Simulation summary

Nd8Ni4O17 (space group I41/amd, no. 141) by r²SCAN+U (remark: 4f moments left out; the magnetic order is undecided) -> magnetization M 0.21 μ_B/atom
2H-YCuO2 (space group P63/mmc, no. 194) by r²SCAN+U -> magnetization M 0.00 μ_B/atom
NaPd2 (space group Fd-3m, no. 227) by r2SCAN -> magnetization M 0.00 μ_B/atom
Ge2TeO6 (space group P31m, no. 157) by r²SCAN+D4 -> magnetization M 0.00 μ_B/atom